| crystal | space group | case | method | result | measured |
|---|---|---|---|---|---|
| AuCu | Pmmn | - | r2SCAN meta-GGA | unit cell dimension a 2.782 Å; length of lattice vector b 3.484 Å; density 14.75 g/cm^3; ⟨dNN⟩ 2.607 Å | AuCu (tetra-auricupride, P4/mmm): density = 15.03 g/cm³ |
| MgY₂Rh₂ | Immm | P = 3 GPa | r2SCAN meta-GGA | unit cell dimension a 4.176 Å; length of lattice vector b 5.904 Å; lattice constant c 8.198 Å; density 6.703 g/cm^3; ⟨dNN⟩ 2.741 Å; minimum first-shell distance around Rh 2.626 Å | - |
| K₃HCl₂ | P3̄m1 | uniaxial [112̄0] strain of +0.75% | r2SCAN meta-GGA | unit cell dimension a 4.321 Å; lattice constant c 10.60 Å; density 1.824 g/cm^3; ⟨dNN⟩ 3.027 Å; minimum first-shell distance around Cl 3.117 Å; longest Cl–X distance (X = first-shell neighbor) 3.121 Å | - |
| Pb₂SnSeTe₂ | Imm2 | - | r2SCAN meta-GGA | unit cell dimension a 4.490 Å; length of lattice vector b 6.369 Å; lattice constant c 13.60 Å; density 7.405 g/cm^3; ⟨dNN⟩ 3.084 Å | - |